Calculations on B2 nickel monoaluminide with r2SCAN+rVV10 yield a density of states within about 0.4 eV of the Fermi level of 0.418 states/eV per atom.

With HSE06 hybrid DFT, we obtain for a (1 1 1) slab of Ir6Al2B (Fm-3m, #225) (film thickness 9.1 Å) a work function of 5.3 eV.